Calculated properties

At the PET-OMat-S (machine-learned potential) level, Y4P2S3 [P-6m2, No. 187] shows a formation energy of -1.59 eV/atom.
At the DFT (PBE) level, a neutral Co interstitial in Co3NiSi8 [Cmmm] (24-atom cell) shows a density of states within about 0.4 eV of the Fermi level of 0.279 states/eV per atom.